Computed values

With PET-MAD-S 1.6 (machine-learned potential), we obtain for rhombohedral Hf3SnS8 in R-3m an energy of mixing from SnS2 and HfS2 in the Fd-3m structure of 23.99 meV/atom.
With r2SCAN+D3(BJ), we obtain for a freestanding sheet of orthorhombic HgSe in Pnma (N = 3 layers) a computed smallest direct gap of 0.687 eV. When bulk HgSe (F-43m) is measured, the band gap is 0.0 eV (zero-gap material).
With DFT-r2SCAN, we obtain for a neutral vacant S site (next to 4 Cd) in trigonal Cd3Zn3S2Se4 in P3m1 (relative to the pure elements, supercell of 48 atoms) a formation energy of 3.00 eV.
With DFT (LDA), we obtain for the monoclinic Si3CSn2 (010) surface in Cm (film thickness 7.7 Å) (remark: doubtful: it includes the strain energy of another functional's geometry) a surface energy of 1.19 J/m2.
With r2SCAN+D3(BJ), we obtain for trigonal HfZrSSe3 in P3m1 a lattice constant a of 3.739 Å and a lattice constant c of 24.43 Å.
Calculations on the (101) surface of Mg4In5Ga in P4/mmm (12.8 Å film) with DFT-PBEsol (remark: doubtful: the cells may differ in a second way, such as a distortion that only some of them made, so their differences needn't come from the stated change) yield a density of states within about 0.2 eV of the Fermi level of 0.427 states/eV per atom.
With DFT-PBEsol, we obtain for a Se dopant on a Br site (2-fold site) in orthorhombic TlPbBr3 in Cmcm (sublattice concentration 1/18) a computed widest gap near the Fermi level of 1.809 eV and a computed gap between filled and empty levels of 0.000 eV.
With r2SCAN+D3(BJ)-ATM, we obtain for neutral Zr on the Hf site (site 3 of 4) in trigonal Hf4ZrSSe9 in P3m1 (relative to the pure elements, supercell of 45 atoms) a formation energy of -0.07 eV.
With DFT-HSE06, we obtain for monoclinic MgCd11Zn12S18Se6 in Cm a computed widest gap near the Fermi level of 1.583 eV and a computed gap between filled and empty levels of 1.583 eV.
Calculations on a neutral vacant C site (site 2 of 2) in a sheet of ZnB2C8N8 (19-atom host supercell) with DFT-HSE06 yield a computed widest gap near the Fermi level of 4.903 eV, a computed gap between filled and empty levels of 4.903 eV and a net spin moment of the cell of 2 μB.
Calculations on a neutral Ga vacancy (site 4 of 5) in Ga5Al2Sb7 in R3m (42-atom cell, from the pure elements) with PBEsol+D3(BJ) (remark: doubtful: it includes the strain energy of another functional's geometry) yield a formation energy of 2.35 eV.
Calculations on monoclinic NaAuI3 in C2/m with rVV10 (remark: doubtful) yield a hole mass (harmonic mean over directions) of 0.405 m_e.
Calculations on tetragonal LiAlSe2 in I-42d with DFT-r2SCAN yield a volume of 23.2 Å³/atom.
Calculations on the (001) surface of Ag2PO4 in Fddd (8.9 Å film) with DFT-HSE06 (remark: doubtful: it includes the strain energy of another functional's geometry) yield a surface energy of 0.66 J/m2.
Calculations on neutral Zr on the Al site in trigonal ZrRuAl in P31m (27-atom host supercell) with DFT-HSE06 yield a density of states within about 0.4 eV of the Fermi level of 0.495 states/eV per atom.
Calculations on a Bi dopant on a Pb site in cubic Pb2AlNbO6 in Fm-3m (sublattice concentration 1/8) with PET-OMat-S (machine-learned potential) yield a substitution energy of 0.65 eV.